Calculated properties

[r²SCAN+rVV10] polar Pca2₁ phase of ZrO2 with 6.25 cat.% Sc and 6.25 cat.% Nb, stress-free, one quasi-random Zr28Sc2Nb2O64 cell, single domain, axis 1 the long one and 3 along the polarization as counted from fluorite (remark: not checked against measurements): piezoelectric charge coefficient (d33) = -2.5 pm/V, piezoelectric charge coefficient (d31) = -3.4 pm/V, piezoelectric charge coefficient (d32) = -3.1 pm/V, piezoelectric charge coefficient (d15) = -3.4 pm/V, piezoelectric charge coefficient (d24) = 8.8 pm/V, d33,f of a substrate-clamped film along the c axis = -4.48 pm/V
[DFT-PBEsol] Pca2₁ Hf0.5Zr0.5O2 with 18.8% In on cation sites, compensated by vacancies on 4.69% of O sites, stress-free, one quasi-random Hf13Zr13In6O61 cell, single domain, axis 1 the long one and 3 along the polarization as counted from fluorite (remark: not checked against measurements; the polar phase is strongly distorted; a more distorted form of the stress-free polar phase is lower): piezoelectric charge coefficient (d33) = -0.6 pm/V, piezoelectric charge coefficient (d31) = 0.1 pm/V, piezoelectric charge coefficient (d32) = -2.0 pm/V, piezoelectric charge coefficient (d15) = -0.5 pm/V, piezoelectric charge coefficient (d24) = 11.0 pm/V, d33,f of a substrate-clamped film along the c axis = -1.38 pm/V